NaBaOH (P4/nmm) by PBEsol => E_f -1.35 eV/atom